Formula  Space group  Theory  Result  observed
monoclinic NH4PCl4  C2/m  r²SCAN+D4  V/N 20.3 A^3/atom  -
orthorhombic Mg(BF4)F  Cmc21  r²SCAN+U  density ρ 2.25 g/cc  -
CaTa3C4  R-3m  DFT (r2SCAN)  C p partial density of states at the Fermi level 0.109 per eV per atom of any kind  -
hexagonal NaUN2  P63/mmc  DFT (r2SCAN)  calculated electronic band gap 0.86 eV  -
BaCrF4  Fddd  r²SCAN+U  net magnetization 0.67 Bohr magnetons per atom  -
orthorhombic Gd2Hf4O11  C222  DFT (r2SCAN)  net magnetization 0.00 Bohr magnetons per atom  -
cubic Mn4Pt9Au3  Pm-3m  DFT (r2SCAN)  net magnetization 1.12 Bohr magnetons per atom  -
triclinic Na2Cu3MgO6  P-1  DFT (r2SCAN)  V/N 10.7 A^3/atom  -
ScTiC2  R-3m  DFT (r2SCAN)  V/N 11.3 A^3/atom  -
cubic Cs2LiLaH6  Fm-3m  DFT (r2SCAN)  V/N 19.4 A^3/atom  -
tetragonal SrAu2Sn2  P4/nmm  DFT (r2SCAN)  net magnetization 0.00 Bohr magnetons per atom  -
cubic Na3PS4  -  r²SCAN+rVV10  net magnetization 0.00 Bohr magnetons per atom  -
tetragonal AgBiOS  P4/nmm  r²SCAN+rVV10  V/N 17.6 A^3/atom  -
L21 Ni2MnGa  -  DFT (r2SCAN)  density ρ 8.37 g/cc; cohesion energy 4.22 eV atom⁻¹; D(EF) 0.813 per eV per atom  density 8.13 g/cm³ (L21, 293 K, X-ray density from cell 5.827 A, X-ray diffraction)
Mg2CoF6  P42/mnm  r²SCAN+U  density ρ 3.67 g/cc; decomposition energy (negative if stable) 2 meV per atom  -
rhombohedral AlCrO3  R-3  hybrid DFT (HSE06)  calculated minimum direct band gap 5.39 eV  -